Relaxed structures from a DFT study of interstitial H near the interface of Si3N4 on Si(111)

They can include metastable forms and reference structures, such as a clean host or a free molecule. Learned potentials proposed many of the starting structures, and made any amorphous part.

A periodic cell (H26N83Si172, net moment 1 μB), relaxed in r2SCAN:
281
Lattice="11.5491 0 0 0 13.3358 0 -0.9832 0.6514 26.3475" pbc="T T T"
Si 1.614 3.389 0.487
Si 7.431 6.51 0.451
Si 11.142 6.688 0.459
Si 3.619 6.926 0.56
Si 1.788 10.187 0.65
Si 11.226 0.312 0.731
Si 5.277 3.602 0.702
Si 5.69 10.213 0.711
Si 3.494 0.19 0.773
Si 9.319 10.242 0.914
Si 9.346 3.389 0.999
Si 7.497 0.187 1.149
Si 1.644 5.686 1.161
Si 11.313 9.006 1.244
Si 7.477 8.858 1.387
Si 3.69 9.105 1.441
Si 5.445 5.764 1.524
Si 1.577 12.397 1.493
Si 5.47 12.41 1.548
Si 3.487 2.387 1.572
Si 7.262 2.48 1.606
Si 9.325 5.669 1.59
Si 11.327 2.414 1.717
Si 9.438 12.419 1.805
Si 1.679 5.674 3.638
Si 11.338 9.01 3.692
Si 7.465 8.982 3.794
Si 3.659 9.058 3.796
Si 3.563 2.388 3.916
Si 7.39 2.42 3.944
Si 9.354 5.716 3.927
Si 5.516 5.75 3.885
Si 1.635 12.398 3.864
Si 5.494 12.409 3.889
Si 11.309 2.383 4.025
Si 9.44 12.385 4.086
Si 1.716 7.891 4.463
Si 3.569 4.621 4.626
Si 11.319 4.632 4.648
Si 9.417 7.949 4.625
Si 7.431 11.248 4.603
Si 3.578 11.273 4.609
Si 1.673 1.259 4.747
Si 5.489 1.287 4.712
Si 9.334 1.303 4.75
Si 7.42 4.628 4.712
Si 5.535 7.958 4.672
Si 11.348 11.199 4.694
H 0.238 8.812 6.344
Si 1.535 7.998 6.856
Si 3.564 4.626 7.012
Si 11.284 4.586 7.017
Si 9.369 7.932 6.995
Si 5.486 7.966 7.025
Si -0.215 11.295 7.038
Si 3.623 11.296 6.955
Si 7.43 11.277 6.977
Si 1.679 1.275 7.091
Si 5.51 1.305 7.061
Si 9.328 1.291 7.098
Si 7.431 4.632 7.055
Si 9.375 10.175 7.716
Si -0.27 0.197 7.847
Si -0.277 6.779 7.793
Si 3.567 6.837 7.798
Si 7.409 6.851 7.794
Si 1.723 10.21 7.755
Si 5.513 10.192 7.803
Si 3.614 13.484 7.805
Si 1.65 3.51 7.851
Si 5.518 3.536 7.86
Si 9.34 3.501 7.867
Si 7.401 13.493 7.87
Si 9.353 10.181 10.037
Si -0.236 6.809 10.13
Si 7.408 6.833 10.141
Si 1.699 10.188 10.068
Si 3.633 13.465 10.137
Si 1.643 3.52 10.227
Si 5.562 3.517 10.247
Si 9.341 3.481 10.244
Si 3.615 6.792 10.165
Si 5.5 10.191 10.166
Si -0.259 13.557 10.217
Si 7.398 13.487 10.264
Si -0.25 9.077 10.716
Si 3.608 2.362 10.834
Si 3.565 9.026 10.847
Si 7.447 9.067 10.843
Si 9.344 5.739 10.881
Si 1.691 12.406 10.887
Si 9.371 12.368 10.886
Si 1.682 5.753 11.02
Si -0.283 2.446 11.123
Si 5.542 5.729 11.11
Si 5.474 12.363 11.12
Si 7.44 2.353 11.168
Si -0.274 9.081 13.003
Si 3.602 2.353 13.13
Si 9.351 5.808 13.198
Si 3.481 9.046 13.158
Si 7.399 9.083 13.161
Si 9.382 12.345 13.208
Si 1.672 12.457 13.221
Si 1.776 5.806 13.406
Si 7.466 2.31 13.647
Si -0.301 2.576 13.556
Si 5.592 5.736 13.557
Si 5.403 12.319 13.56
Si 9.366 8.052 13.878
Si -0.198 11.254 13.888
Si 1.66 1.369 14.032
Si 5.437 8.09 14.008
Si 7.452 11.247 14.028
Si 3.641 4.48 14.09
Si 1.531 8.063 14.079
Si -0.254 5.038 14.205
Si 3.389 11.125 14.177
Si 9.535 1.068 14.294
Si 5.311 1.214 14.338
Si 7.633 4.66 14.346
H 7.64 11.04 15.498
N 9.681 8.229 15.596
N 5.389 8.695 15.631
N 0.15 11.223 15.628
N 1.943 1.458 15.742
N 3.527 3.878 15.693
H 7.088 2.151 15.79
N -0.545 5.875 15.822
N 1.039 8.432 15.802
N 3.002 10.456 15.818
N 9.851 13.586 15.854
N 8.089 4.815 16.043
H 9.367 9.119 15.973
N 4.77 1.231 16.07
H 6.141 8.35 16.226
Si 3.334 2.242 16.316
Si -0.423 7.618 16.316
Si 1.331 10.108 16.325
H 1.529 0.775 16.383
Si 9.719 5.009 16.64
Si 4.303 9.572 16.63
H -0.304 3.17 16.655
Si -0.581 12.4 16.658
N 7.15 2.252 16.803
N 10.272 3.385 16.841
Si 8.766 13.359 17.191
Si 7.1 3.943 17.264
Si 4.022 4.396 17.279
N 7.044 13.012 17.26
Si 5.941 1.151 17.372
N 5.627 4.622 17.51
H 3.225 7.631 17.511
H 8.191 7.85 17.538
H 3.519 12.431 17.574
H 1.988 5.428 17.672
N 5.222 10.572 17.675
N 9.672 11.906 17.659
N 0.651 13.058 17.731
N 3.658 8.507 17.795
N 3.251 2.874 17.895
N 2.929 5.53 18.037
N 10.844 8.155 18.049
N 0.997 10.403 18.025
Si 6.615 11.504 18.032
H 0.312 0.559 18.201
N 9.587 5.801 18.167
Si 9.643 2.714 18.277
N 9.386 1.04 18.426
Si 9.282 7.426 18.406
N 7.854 10.358 18.527
N 3.224 12.163 18.508
N 8.17 3.608 18.64
Si 1.558 11.94 18.711
H 10.118 5.376 18.919
N 5.133 1.433 19.014
Si 0.092 9.338 19.04
H 0.162 3.507 19.145
Si 9.248 11.213 19.133
Si 4.457 11.157 19.175
Si 4.44 8.375 19.301
N -0.596 2.895 19.421
N 6.133 8.113 19.367
H 7.337 1.069 19.542
Si 3.759 2.551 19.453
N 5.892 12.068 19.479
Si 3.075 5.572 19.747
Si 7.348 9.253 19.677
Si 8.698 0.666 19.939
H 1.646 1.691 19.92
N 8.481 7.775 19.998
N 10.349 10.157 20.004
Si 7.791 4.178 20.172
N 3.713 7.118 20.15
Si 5.588 13.584 20.168
N 4.06 4.154 20.274
N 6.604 5.413 20.285
N 4.133 9.813 20.263
N 8.6 12.327 20.308
N 1.188 8.999 20.355
N 1.51 11.969 20.444
N 2.439 1.968 20.493
N 1.522 6.106 20.532
Si 6.831 7.012 20.469
Si 2.205 7.684 20.83
H 9.085 7.878 20.821
N 9.285 4.52 20.934
Si 10.38 3.157 20.995
N 9.177 1.814 21.152
N 6.775 3.237 21.232
Si 5.505 4.41 21.221
N 7.204 9.936 21.214
N 4.376 12.958 21.265
Si 1.366 10.489 21.371
N 6.575 0.653 21.567
Si 2.774 12.51 21.621
Si 7.745 11.551 21.71
N 0.337 3.91 21.784
Si 10.217 10.105 21.782
Si 0.664 5.572 21.904
Si 7.616 1.96 21.97
Si 3.774 9.646 22.035
N 6.53 7.356 22.141
Si 2.073 1.952 22.206
N 2.747 10.933 22.337
N 2.735 8.255 22.375
Si 9.428 5.038 22.523
N -0.841 6.208 22.519
Si 6.607 8.976 22.547
N 0.153 10.44 22.516
N 9.125 11.172 22.598
Si 5.495 13.139 22.571
N 9.612 8.7 22.755
N 2.427 13.67 22.773
N 5.183 4.99 22.866
N 6.537 11.893 23.007
H 2.606 5.482 23.106
N 5.083 9.551 23.068
N 0.596 1.913 23.186
N 3.333 2.692 23.244
N 8.052 5.506 23.317
N 1.686 5.884 23.286
N 9.954 3.62 23.41
Si 6.455 6.114 23.386
Si 0.101 3.52 23.487
Si 10.486 7.479 23.647
N 7.817 1.905 23.666
Si 1.978 7.545 23.773
Si 8.91 9.927 23.79
Si 3.302 1.074 24.029
Si 4.391 3.854 23.997
N 4.968 13.911 24.012
N 0.429 8.212 24.132
N 7.294 9.534 24.082
Si 5.951 10.657 24.071
Si 0.202 9.952 24.174
Si 6.362 1.532 24.56
Si 9.125 2.672 24.587
Si 0.588 1.702 24.896
N 5.607 2.992 24.867
N 10.181 10.179 24.9
Si 8.352 5.704 25
H 3.915 7.977 24.959
H 2.045 11.195 24.964
N 9.681 6.876 25.123
N 0.639 3.482 25.159
H 6.289 3.67 25.206
N 6.729 6.452 25.15
N 2.972 7.66 25.166
H 4.958 12.264 25.218
H 3.34 5.551 25.318
N 1.144 10.84 25.261
H 10.143 11.11 25.296
N 2.167 0.991 25.383
N 10.351 1.466 25.35
N 3.865 4.688 25.389
N 5.064 11.26 25.376
N 8.538 4.038 25.596
H 7.673 13.33 25.599
H 8.134 11.291 25.827
N 7.076 0.769 25.862

A periodic cell (H26N83Si172, net moment 1 μB), relaxed in r2SCAN:
281
Lattice="11.5491 0 0 0 13.3358 0 -0.9832 0.6514 26.3475" pbc="T T T"
Si 7.432 6.49 0.449
Si 11.146 6.654 0.432
Si 1.616 3.373 0.499
Si 3.619 6.907 0.565
Si 1.794 10.163 0.635
Si 11.23 0.293 0.742
Si 5.279 3.581 0.711
Si 5.687 10.195 0.711
Si 3.493 0.169 0.785
Si 9.324 10.216 0.904
Si 9.346 3.372 1.004
Si 7.506 0.165 1.16
Si 1.645 5.673 1.177
Si 11.319 8.957 1.158
Si 7.475 8.841 1.377
Si 3.688 9.085 1.448
Si 5.447 5.746 1.526
Si 1.575 12.365 1.503
Si 3.486 2.368 1.583
Si 7.266 2.459 1.618
Si 9.33 5.654 1.585
Si 5.474 12.393 1.551
Si 11.326 2.396 1.725
Si 9.448 12.385 1.817
Si 11.327 8.966 3.58
Si 1.672 5.683 3.659
Si 3.641 9.041 3.806
Si 7.448 8.968 3.781
Si 3.55 2.374 3.927
Si 5.515 5.733 3.889
Si 9.356 5.708 3.922
Si 1.641 12.362 3.887
Si 5.486 12.407 3.892
Si 7.396 2.404 3.956
Si 11.307 2.368 4.034
Si 9.413 12.353 4.108
Si 1.682 7.907 4.506
Si 3.563 4.613 4.634
Si 9.412 7.952 4.59
Si 7.406 11.228 4.613
Si 3.586 11.254 4.623
Si 5.485 1.284 4.721
Si 7.425 4.619 4.715
Si 11.318 4.624 4.652
Si 5.526 7.944 4.672
Si 11.328 11.144 4.676
Si 1.662 1.236 4.767
Si 9.341 1.282 4.77
H 11.31 9.903 5.677
Si 1.677 7.955 6.91
Si -0.254 4.633 7.018
Si 3.587 4.634 7.022
Si 5.516 7.979 7.024
Si 9.396 7.985 6.962
Si 3.596 11.299 6.966
Si 7.409 11.299 6.987
Si 1.683 1.305 7.112
Si 5.512 1.312 7.069
Si 9.335 1.315 7.119
Si 7.444 4.649 7.058
Si -0.236 11.384 7.088
Si 1.679 10.191 7.721
Si 9.362 10.219 7.717
Si 3.593 6.849 7.789
Si -0.235 6.856 7.752
Si 7.447 6.879 7.782
Si 5.497 10.204 7.808
Si 3.612 13.493 7.812
Si -0.262 0.27 7.92
Si 1.657 3.544 7.856
Si 5.53 3.543 7.863
Si 9.355 3.532 7.871
Si 7.404 13.512 7.879
Si 1.687 10.208 10.044
Si 9.354 10.206 10.04
Si -0.231 6.839 10.102
Si 7.421 6.854 10.134
Si 3.632 13.482 10.144
Si 1.645 3.542 10.234
Si 5.568 3.532 10.25
Si 9.346 3.501 10.25
Si 3.624 6.811 10.162
Si 5.497 10.206 10.169
Si -0.256 0.262 10.271
Si 7.399 13.503 10.272
Si -0.252 9.097 10.715
Si 3.61 2.38 10.836
Si 3.555 9.047 10.837
Si 7.448 9.087 10.841
Si 9.355 5.763 10.873
Si 1.692 12.419 10.891
Si 9.372 12.39 10.898
Si 1.685 5.778 11.011
Si 5.549 5.748 11.102
Si 5.473 12.377 11.124
Si 7.444 2.37 11.171
Si -0.281 2.483 11.153
Si -0.276 9.092 13.002
Si 3.601 2.361 13.131
Si 9.357 5.819 13.193
Si 3.475 9.058 13.15
Si 7.399 9.093 13.159
Si 9.38 12.355 13.218
Si 1.673 12.464 13.224
Si 1.776 5.816 13.401
Si 7.467 2.319 13.649
Si -0.3 2.596 13.576
Si 5.594 5.745 13.553
Si 5.403 12.326 13.564
Si 9.365 8.06 13.877
Si -0.198 11.262 13.891
Si 1.659 1.377 14.035
Si 5.433 8.099 13.999
Si 7.451 11.254 14.033
Si 3.642 4.487 14.091
Si 1.529 8.071 14.076
Si -0.252 5.047 14.209
Si 3.389 11.132 14.182
Si 9.536 1.078 14.302
Si 5.312 1.221 14.338
Si 7.636 4.668 14.344
H 7.636 11.041 15.502
N 9.681 8.234 15.595
N 5.385 8.697 15.625
N 0.151 11.227 15.63
N 1.944 1.458 15.745
N 3.528 3.88 15.694
H 7.093 2.142 15.791
N -0.544 5.878 15.826
N 1.038 8.435 15.8
N 3.001 10.458 15.821
N 9.851 13.589 15.859
N 8.094 4.813 16.042
H 9.367 9.124 15.974
N 4.772 1.233 16.071
H 6.137 8.348 16.216
Si 3.335 2.242 16.316
Si -0.424 7.621 16.314
Si 1.33 10.11 16.326
H 1.534 0.772 16.383
Si 9.723 5.006 16.642
Si 4.301 9.569 16.63
H -0.301 3.165 16.656
Si -0.581 12.401 16.662
N 7.154 2.245 16.804
N 10.276 3.382 16.844
Si 8.764 13.356 17.193
Si 7.104 3.938 17.262
Si 4.026 4.394 17.28
N 7.043 13.007 17.264
Si 5.942 1.147 17.373
N 5.632 4.617 17.51
H 3.224 7.626 17.509
H 8.193 7.841 17.537
H 3.521 12.425 17.579
H 1.992 5.421 17.673
N 5.221 10.566 17.677
N 9.671 11.901 17.659
N 0.651 13.056 17.737
N 3.659 8.501 17.794
N 3.255 2.871 17.896
N 2.932 5.526 18.039
N 10.844 8.151 18.048
N 0.997 10.4 18.027
Si 6.615 11.498 18.035
H 0.316 0.559 18.206
N 9.59 5.795 18.171
Si 9.645 2.707 18.277
N 9.385 1.034 18.43
Si 9.284 7.42 18.406
N 7.853 10.35 18.527
N 3.224 12.157 18.513
N 8.172 3.601 18.64
Si 1.559 11.936 18.714
H 10.12 5.369 18.923
N 5.134 1.426 19.017
Si 0.093 9.332 19.039
H 0.163 3.499 19.147
Si 9.248 11.205 19.132
Si 4.457 11.149 19.178
Si 4.439 8.367 19.301
N -0.591 2.882 19.421
N 6.132 8.102 19.368
H 7.338 1.062 19.548
Si 3.76 2.542 19.455
N 5.892 12.059 19.483
Si 3.078 5.564 19.749
Si 7.347 9.244 19.677
Si 8.7 0.657 19.942
H 1.643 1.693 19.926
N 8.482 7.767 19.997
N 10.349 10.149 20.003
Si 7.791 4.166 20.174
N 3.713 7.11 20.151
Si 5.588 13.576 20.172
N 4.062 4.145 20.276
N 6.606 5.401 20.289
N 4.133 9.804 20.265
N 8.599 12.318 20.308
N 1.189 8.99 20.354
N 1.511 11.961 20.447
N 2.442 1.958 20.499
N 1.523 6.094 20.533
Si 6.832 7.001 20.468
Si 2.204 7.674 20.83
H 9.085 7.869 20.821
N 9.287 4.503 20.935
Si 10.383 3.143 20.994
N 9.181 1.801 21.157
N 6.776 3.224 21.235
Si 5.506 4.397 21.224
N 7.203 9.925 21.215
N 4.376 12.952 21.27
Si 1.368 10.479 21.369
N 6.577 0.641 21.571
Si 2.775 12.5 21.625
Si 7.742 11.541 21.709
N 0.337 3.895 21.787
Si 10.215 10.097 21.779
Si 0.662 5.558 21.9
Si 7.618 1.948 21.974
Si 3.773 9.633 22.036
N 6.533 7.343 22.141
Si 2.076 1.94 22.213
N 2.747 10.921 22.339
N 2.732 8.242 22.378
Si 9.428 5.021 22.523
N 10.705 6.197 22.506
Si 6.607 8.963 22.547
N 0.152 10.429 22.511
N 9.123 11.163 22.597
Si 5.495 13.129 22.576
N 9.61 8.691 22.753
N 2.428 13.657 22.781
N 5.181 4.977 22.868
N 6.535 11.88 23.009
H 2.598 5.462 23.115
N 5.083 9.536 23.069
N 0.601 1.903 23.195
N 3.336 2.677 23.251
N 8.046 5.479 23.312
N 1.679 5.869 23.288
N 9.957 3.61 23.42
Si 6.454 6.099 23.384
Si 0.105 3.51 23.494
Si 10.484 7.463 23.637
N 7.821 1.888 23.672
Si 1.974 7.531 23.775
Si 8.909 9.918 23.787
Si 3.303 1.06 24.038
Si 4.394 3.84 24.003
N 4.971 13.898 24.021
N 0.424 8.199 24.129
N 7.294 9.523 24.083
Si 5.948 10.644 24.073
Si 0.205 9.94 24.166
Si 6.366 1.517 24.569
Si 9.128 2.655 24.593
Si 0.591 1.691 24.904
N 5.613 2.979 24.872
N 10.185 10.181 24.894
H 2.055 11.18 24.948
Si 8.35 5.678 24.993
H 3.91 7.959 24.961
N 6.731 6.435 25.147
N 9.684 6.84 25.104
N 0.641 3.47 25.169
H 6.296 3.656 25.211
N 2.967 7.643 25.169
N 1.155 10.826 25.248
H 4.949 12.249 25.218
H 3.339 5.53 25.329
H 10.148 11.124 25.263
N 2.167 0.976 25.394
N 10.355 1.45 25.361
N 3.868 4.669 25.397
N 5.056 11.245 25.375
N 8.534 4.018 25.601
H 7.676 13.314 25.606
H 8.128 11.287 25.824
N 7.084 0.756 25.872

A periodic cell (H26N83Si172, net moment 1 μB), relaxed in r2SCAN:
281
Lattice="11.5491 0 0 0 13.3358 0 -0.9832 0.6514 26.3475" pbc="T T T"
Si 1.613 3.377 0.48
Si 7.428 6.504 0.45
Si 11.142 6.678 0.46
Si 3.616 6.921 0.56
Si 11.222 0.306 0.728
Si 5.275 3.597 0.7
Si 1.787 10.18 0.658
Si 5.685 10.206 0.715
Si 3.49 0.183 0.769
Si 9.317 10.234 0.925
Si 9.344 3.383 0.997
Si 7.492 0.182 1.146
Si 1.644 5.669 1.144
Si 11.316 8.998 1.257
Si 7.472 8.85 1.385
Si 5.443 5.759 1.523
Si 3.683 9.095 1.457
Si 1.572 12.393 1.493
Si 5.466 12.405 1.547
Si 3.485 2.378 1.568
Si 7.259 2.476 1.604
Si 9.323 5.663 1.59
Si 11.324 2.406 1.712
Si 9.432 12.415 1.805
Si 1.673 5.643 3.613
Si 11.322 9.007 3.718
Si 3.634 9.045 3.819
Si 7.447 8.977 3.788
Si 3.562 2.379 3.911
Si 7.386 2.415 3.941
Si 5.513 5.74 3.884
Si 9.351 5.707 3.926
Si 1.63 12.4 3.864
Si 5.486 12.404 3.889
Si 11.301 2.373 4.021
Si 9.427 12.381 4.085
Si 1.689 7.842 4.456
Si 3.569 4.609 4.624
Si 11.315 4.62 4.643
Si 9.396 7.945 4.616
Si 7.421 11.24 4.603
Si 3.565 11.269 4.607
Si 1.67 1.26 4.747
Si 5.488 1.282 4.713
Si 9.327 1.298 4.749
Si 7.418 4.623 4.713
Si 5.524 7.948 4.671
Si 11.342 11.204 4.688
Si 1.677 7.483 6.777
Si 3.659 11.367 6.947
Si 3.607 4.565 7.012
Si 11.268 4.565 7.01
Si 5.507 7.966 7.022
Si 9.38 7.953 6.976
Si 7.415 11.267 6.977
Si 11.272 11.357 7.024
Si 1.68 1.283 7.093
Si 5.544 1.314 7.062
Si 9.307 1.295 7.096
Si 7.442 4.645 7.055
H 1.684 9.063 7.247
Si 9.362 10.18 7.72
Si -0.285 0.234 7.85
Si 3.638 0.196 7.808
Si 1.653 3.516 7.847
Si -0.291 6.761 7.762
Si 3.643 6.752 7.802
Si 7.435 6.865 7.79
Si 5.5 10.187 7.808
Si 5.558 3.517 7.867
Si 9.329 3.491 7.866
Si 1.713 10.556 7.862
Si 7.405 13.474 7.871
Si 9.352 10.189 10.04
Si -0.227 6.818 10.106
Si 7.418 6.84 10.138
Si 1.694 10.227 10.127
Si 3.637 13.475 10.142
Si 1.645 3.52 10.224
Si 9.34 3.484 10.242
Si 3.622 6.789 10.171
Si 5.502 10.199 10.168
Si -0.261 13.568 10.221
Si 5.573 3.517 10.251
Si 7.4 13.49 10.265
Si -0.254 9.081 10.707
Si 3.613 2.37 10.838
Si 3.569 9.029 10.836
Si 7.448 9.072 10.842
Si 9.355 5.745 10.871
Si 1.692 12.438 10.919
Si 9.372 12.376 10.889
Si 1.684 5.754 11.011
Si -0.283 2.456 11.123
Si 5.551 5.732 11.108
Si 5.476 12.37 11.123
Si 7.445 2.355 11.172
Si -0.271 9.086 12.998
Si 3.602 2.359 13.133
Si 9.357 5.814 13.19
Si 3.481 9.052 13.151
Si 7.401 9.089 13.16
Si 9.385 12.35 13.21
Si 1.675 12.479 13.246
Si 1.778 5.81 13.4
Si 7.469 2.311 13.648
Si -0.302 2.584 13.556
Si 5.598 5.741 13.554
Si 5.405 12.323 13.563
Si 9.368 8.056 13.874
Si -0.195 11.259 13.888
Si 1.659 1.387 14.045
Si 5.438 8.095 14.003
Si 7.455 11.253 14.029
Si 3.646 4.488 14.089
Si 1.532 8.066 14.074
Si -0.252 5.043 14.203
Si 3.39 11.13 14.179
Si 9.536 1.072 14.296
Si 5.311 1.219 14.339
Si 7.639 4.664 14.342
H 7.644 11.043 15.498
N 9.684 8.231 15.592
N 5.388 8.695 15.628
N 0.149 11.22 15.629
N 3.534 3.888 15.694
N 1.936 1.482 15.756
H 7.089 2.154 15.79
N -0.541 5.876 15.82
N 1.041 8.432 15.798
N 3.003 10.455 15.817
N 9.853 13.587 15.855
N 8.095 4.816 16.039
H 9.369 9.121 15.97
N 4.768 1.234 16.071
H 6.141 8.349 16.221
Si 3.337 2.253 16.318
Si -0.421 7.62 16.313
Si 1.332 10.107 16.325
H 1.532 0.788 16.39
Si 9.724 5.009 16.639
Si 4.304 9.572 16.629
H -0.299 3.167 16.655
Si -0.58 12.399 16.659
N 7.148 2.256 16.803
N 10.277 3.385 16.842
Si 8.768 13.359 17.192
Si 7.104 3.947 17.262
Si 4.03 4.406 17.28
N 7.045 13.013 17.259
Si 5.942 1.153 17.372
N 5.635 4.633 17.51
H 3.226 7.63 17.512
H 8.193 7.849 17.535
H 3.52 12.433 17.576
H 1.993 5.428 17.672
N 5.223 10.572 17.674
N 9.674 11.906 17.661
N 0.653 13.057 17.732
N 3.66 8.506 17.795
N 3.26 2.885 17.896
N 2.933 5.537 18.038
N 10.845 8.157 18.047
N 1 10.401 18.025
Si 6.617 11.504 18.031
H 0.314 0.558 18.201
N 9.592 5.802 18.165
Si 9.646 2.715 18.277
N 9.386 1.041 18.427
Si 9.284 7.427 18.404
N 7.855 10.359 18.528
N 3.225 12.162 18.509
N 8.173 3.61 18.639
Si 1.56 11.938 18.711
H 10.125 5.378 18.917
N 5.134 1.434 19.015
Si 0.093 9.338 19.041
H 0.164 3.506 19.148
Si 9.25 11.213 19.135
Si 4.459 11.157 19.174
Si 4.441 8.376 19.302
N -0.593 2.893 19.422
N 6.134 8.114 19.368
H 7.338 1.067 19.543
Si 3.763 2.554 19.454
N 5.893 12.068 19.477
Si 3.077 5.574 19.749
Si 7.349 9.254 19.678
Si 8.7 0.665 19.939
H 1.647 1.696 19.915
N 8.483 7.776 19.996
N 10.35 10.156 20.007
Si 7.793 4.179 20.171
N 3.714 7.119 20.152
Si 5.589 13.583 20.168
N 4.063 4.156 20.275
N 6.607 5.414 20.287
N 4.134 9.814 20.263
N 8.602 12.327 20.31
N 1.188 8.998 20.357
N 1.51 11.966 20.445
N 2.441 1.97 20.49
N 1.523 6.105 20.535
Si 6.833 7.012 20.469
Si 2.205 7.684 20.832
H 9.088 7.878 20.819
N 9.287 4.52 20.933
Si 10.38 3.156 20.996
N 9.177 1.813 21.152
N 6.776 3.236 21.23
Si 5.507 4.41 21.221
N 7.206 9.936 21.216
N 4.377 12.955 21.264
Si 1.366 10.488 21.374
N 6.575 0.652 21.567
Si 2.775 12.508 21.619
Si 7.747 11.551 21.713
N 0.34 3.909 21.785
Si 10.217 10.105 21.785
Si 0.666 5.571 21.907
Si 7.615 1.959 21.969
Si 3.775 9.646 22.034
N 6.532 7.356 22.141
Si 2.071 1.951 22.203
N 2.747 10.933 22.338
N 2.735 8.256 22.376
Si 9.428 5.037 22.523
N -0.839 6.206 22.521
Si 6.608 8.976 22.548
N 0.153 10.439 22.52
N 9.126 11.171 22.603
Si 5.494 13.137 22.571
N 9.613 8.699 22.758
N 2.427 13.669 22.768
N 5.184 4.989 22.866
N 6.537 11.892 23.01
H 2.61 5.485 23.105
N 5.084 9.55 23.068
N 0.592 1.905 23.18
N 3.33 2.691 23.243
N 8.053 5.505 23.316
N 1.689 5.885 23.288
N 9.952 3.616 23.408
Si 6.455 6.113 23.385
Si 0.1 3.512 23.484
Si 10.486 7.477 23.649
N 7.815 1.903 23.666
Si 1.98 7.546 23.775
Si 8.911 9.925 23.794
Si 3.3 1.072 24.026
Si 4.389 3.853 23.996
N 4.965 13.909 24.01
N 0.429 8.21 24.134
N 7.293 9.534 24.084
Si 5.949 10.656 24.073
Si 0.201 9.949 24.179
Si 6.359 1.53 24.558
Si 9.123 2.668 24.585
Si 0.584 1.692 24.889
N 5.605 2.99 24.865
N 10.181 10.174 24.907
Si 8.352 5.701 24.999
H 3.916 7.98 24.962
H 2.045 11.188 24.974
N 6.728 6.45 25.149
N 9.678 6.875 25.123
N 0.639 3.47 25.153
H 6.289 3.667 25.203
N 2.972 7.665 25.168
H 4.946 12.257 25.22
N 10.348 1.459 25.346
H 3.333 5.545 25.318
N 1.143 10.834 25.269
H 10.142 11.106 25.303
N 2.163 0.982 25.378
N 3.863 4.685 25.387
N 5.057 11.254 25.378
N 8.537 4.035 25.594
H 7.67 13.327 25.597
H 8.141 11.279 25.837
N 7.072 0.764 25.86
